* amorphous oxide with a metal composition of In:Ga:Zn = 3:2:1, O atom (bonded to 2 In and 1 Ga at 1.84 to 2.15 Å), no defects, quench #4: r2SCAN (remark: such values missed their lab check; a learned potential made the glass) ¹⁷O C_Q 5.21 MHz, quadrupole asymmetry parameter η 0.50
* alpha-quartz SiO2 (space group P3221), F on O's site next to Hf on Si's site, net spin 0 μB at charge +1 and 1 μB at charge 0, in a metastable form at charge 0: HSE06 + one-dimensional multiphonon theory (remark: it has rearranged away from the named sites; one charge is never the lowest (negative U); the carrier changes its orbital on the way; one vibration describes it poorly; from an extrapolated curve; near or past the s-wave limit, so it only shows fast capture; such values missed their lab check badly, and real capture can be far faster) direct nonradiative multiphonon electron capture cross section at T = 300 K, initial charge state +1 1.6e-12 cm², direct nonradiative multiphonon electron capture cross section at T = 150 K, initial charge state +1 3.4e-12 cm², direct nonradiative multiphonon electron capture cross section at T = 450 K, initial charge state +1 9.8e-13 cm², electron trapping coefficient at 300 K via direct multiphonon emission, trap charge state +1 prior to capture 2.6e-05 cm³/s, E$_{a}$ of the electron capture cross section around 300 K, defect initially in charge state +1 -0.03 eV
* gaseous CdF, name: cadmium monofluoride: binary-encounter-Bethe (BEB) theory on G0W0 levels//ωB97X-D3(BJ) (remark: not checked against measurements) electron-impact TICS at 10 eV 0.106 Å², electron-impact TICS at 12 eV 0.306 Å², electron-impact TICS at 15 eV 0.918 Å², electron-impact TICS at 20 eV 1.90 Å², electron-impact TICS at 30 eV 3.66 Å², electron-impact TICS at 50 eV 5.32 Å²
* non-crystalline In-Zn oxide of metal composition In:Zn = 5:1, O atom (bonded to 3 In; to 4 In without the defect; 2.21 Å from the defect) at an O vacancy (charge +2; the missing O was bonded to 4 In; nearest metals In at 2.3 Å, In at 2.7 Å, In at 2.7 Å, In at 2.9 Å and In at 3.5 Å): LAK on r²SCAN geometries (remark: such values missed their lab check; a learned potential made the glass; includes a lasting rearrangement of the glass) ¹⁷O C_Q 3.89 MHz
* non-crystalline In-Zn oxide of metal composition In:Zn = 2:1, In atom (bonded to 5 O; to 6 O without the defect; 2.37 Å from the defect) at an O vacancy holding one H (charge +1; as H on metal; the missing O was bonded to 4 In; nearest metals In at 2.1 Å, In at 2.2 Å, In at 2.4 Å, In at 2.8 Å and Zn at 3.7 Å): r2SCAN (remark: not checked against measurements; a learned potential made the glass; the structure isn't a minimum in HSE06; without the cell's charged background, about 0.2 eV higher per unit of positive charge; with the core hole its sign may differ) initial-state In 1s binding energy relative to the average for indium in the defect-free film 0.27 eV, change in the atom's initial-state In 1s binding energy on introducing the defect 0.25 eV
* Pca2₁ HfO$_{2}$ with 6.25% Gd on cation sites, compensated by vacancies on 1.56% of O sites, epitaxially strained to the (111) plane of the polar phase at +3% biaxial strain, in its own lowest-energy orientation, single Hf$_{30}$Gd$_{2}$O$_{63}$ SQS: LDA (remark: not checked against measurements) energy relative to the polar orthorhombic Pca2_1 film 0.0 meV per formula unit
* polar Pca2_1 ZrO$_{2}$(001) slab between the (110) faces of two chromium electrodes shorted together, body-centred cubic Cr strained onto a film of 8 cation planes, atomically abrupt contacts, single-domain state, zero of polarisation at cubic fluorite: r²SCAN+rVV10 (remark: this method missed its lab check; includes any change in the interface's bonding) change in electron Schottky barrier height on polarization reversal (P away from minus toward the electrode) 0.19 eV, λ$_{eff}$ 0.017 angstrom
* cubic O$_{3}$Sc$_{2}$, oxygen monovacancy neighboring aluminum on the scandium site, lowest formation energy configuration for each q: r2SCAN (remark: not checked against measurements) lowest principal value of the force dipole tensor at defect charge q = 0 (positive when it dilates the crystal) -10.1 eV, P$_{2}$ (q = 0), elastic dipole tensor eigenvalue with P$_{1}$ ≤ P$_{2}$ ≤ P$_{3}$ (positive for expansion) -8.0 eV, largest principal value of the elastic dipole tensor in charge state 0 (positive for lattice expansion) -7.5 eV